First-principles data

TaN in Fm-3m, No. 225, cleavage fracture on (110) planes, tantalum and nitrogen in the top layer of each fracture surface, split between planes spaced 1.55 Å apart | r²SCAN (remark: not checked against measurements; in r2SCAN the structure is unstable, or nearly so, even before it's strained; r2SCAN probably overstates the clean faces' magnetism) | peak traction (in rigid separation): 38.2 GPa | opening at the peak traction: 0.49 Å
MgO in Fm-3m, cleavage on the (111) plane, cut between atomic planes 1.21 Å apart, with O outermost on one side and Mg on the other | PBEsol on rescaled r2SCAN geometries (remark: not checked against measurements) | peak traction (in rigid separation, estimated at r2SCAN's peak opening): 80.0 GPa
InP in F-43m, cleavage on the (100) plane, cut between atomic planes 1.48 Å apart, with P outermost on one side and In on the other | PBEsol on rescaled r2SCAN geometries (remark: not checked against measurements; may be of another magnetic state) | peak traction (in rigid separation, estimated at r2SCAN's peak opening): 22.8 GPa
ZnSe in F-43m, No. 216, cleavage fracture on (111) planes, cleaved between atomic layers 2.45 Å apart, one surface Zn-terminated and the other Se-terminated | r2SCAN+rVV10 on r2SCAN geometries (remark: not checked against measurements) | peak traction (in rigid separation, estimated at r2SCAN's peak opening): 14.4 GPa
PbSe in Fm-3m, No. 225, cleavage fracture on (111) planes, cleaved between atomic layers 1.78 Å apart, one surface Se-terminated and the other Pb-terminated | PBEsol on rescaled r2SCAN geometries (remark: not checked against measurements; may be of another magnetic state) | peak traction (in rigid separation, estimated at r2SCAN's peak opening): 13.0 GPa